Calculated properties

compound	symmetry	functional	result
magnesium gallium germanide Mg4GaGe3	Pmm2, No. 25	r2SCAN	real part of the dielectric function at 633 nm 13; imaginary part of the dielectric function at 633 nm 21
rubidium bismuth neptunium oxide Rb3BiNp2O9	P-3m1, No. 164	r2SCAN	shortest Np–O distance 2.02 angstrom; shortest Bi–O distance 2.34 angstrom; shortest Rb–O distance 3.04 angstrom